Simulation summary

r2SCAN+rVV10 run on PbSnO3 (No. 148), Sn-site Sb, site fraction 1/8 (remark: doubtful) finished: energy of substitution = 2.24 eV
r2SCAN+SOC run on bcc Cr, substitutional Lu impurity, site fraction 1/32 finished: energy of substitution = 2.77 eV
PBEsol+SOC run on Co2Pt5Ni3 (C2/m), (100) surface, 4.1 Å film finished: computed E_gap = 0.00 eV
r2SCAN+rVV10 run on Zr3VS8 (No. 166) finished: density of states N(E) averaged over approximately EF ± 0.4 eV = 0.277 states/eV per atom, degree of spin polarisation around EF = 80.97 %, largest single-site spin moment (m_max) = 1.152 μ_B